HZO (HfZrO<sub>4</sub>) (Pc), pair made of a substitutional Y impurity at the Zr site and a substitutional Sr impurity at the Hf site, polar orthorhombic phase, Hf and Zr in alternate (001) planes, charge -1, atom: Y with 8 O at 2.11 to 3.06 Å, part of the defect | HSE06 ΔSCF on r2SCAN geometries (remark: such values missed their lab check, which had only other elements) | core-level Y 3d binding-energy shift (relative to Y on Hf's site at charge -1) 0.17 eV